DFT results

With DFT-r2SCAN, we obtain for Mn1 O6 Sr2 W1 (P2_1/c, #14) (+2.4% biaxial strain in the (100) plane, other dimensions held) (remark: not the ground state) a magnetic moment of 0.50 μB/atom.
Calculations on Cd$_{2}$Mg$_{4}$S$_{5}$Se (#156) with PET-OMat-S (machine-learned potential) yield a lowest zone-center optical phonon frequency (negative if imaginary) of 30.69 1/cm.
With DFT-HSE06, we obtain for La$_{6}$In$_{2}$N (#225) a computed E$_{gap}$ of 0.00 eV.
With SevenNet-l3i5+D3(BJ) (machine-learned potential), we obtain for Hg4STe3 (P-43m) (+1.5% biaxial strain in the (001) plane) a strain energy per atom of 1.048 meV/atom and a mean in-plane stress (negative in compression) of 0.340 GPa.
With r2SCAN+D3(BJ), we obtain for C$_{2}$Cl$_{16}$Si$_{6}$ (#2) a lowest zone-center optical phonon frequency (negative if imaginary) of 28.40 1/cm.
With BLYP, we obtain for Ag$_{8}$In (#139) (remark: doubtful: it includes the strain energy of another functional's geometry) a formation energy per atom of 0.06 eV per atom.
Calculations on BaY$_{2}$N$_{2}$ (#139) (on the lattice of BaY2O2) with DFT-r2SCAN yield a mean nearest-neighbour (NN) spacing of 2.557 Å and a mean distance between the nitrogen site and the 4 closest atoms of 2.201 Å.
With PBEsol+DMFT, we obtain for Co$_{4}$ZnGa$_{3}$ (#123) a largest long-lived d-shell local moment in the paramagnetic state of 0.151 Bohr magnetons, a largest equal-time local magnetic moment of any d shell of 1.362 Bohr magnetons and a quasiparticle mass enhancement of 1.485.
Calculations on Ga$_{7}$P$_{5}$Sb$_{2}$ (#160) (+1.5% biaxial strain in the (10-10) plane) with DFT-PBEsol yield a mean atomic volume of 22.8 Å^3/atom.
Calculations on Cs2SnI6 (Fm-3m) with DD-RSH-CAM yield a computed minimum direct band gap of 1.770 eV.
Calculations on C$_{4}$H$_{4}$GaI$_{3}$N$_{2}$ (#2) (-2.4% biaxial strain in the (010) plane) with HSE06+D3(BJ) (remark: doubtful) yield a directionally averaged hole effective mass (harmonic mean) of 1.702 mₑ.
With GFN1-xTB (tight binding), we obtain for SbB$_{3}$P$_{3}$As (#8) (on the lattice of AlB3P3As) an average DOS within approximately ±0.2 eV of the Fermi level of 0.190 states/eV per atom.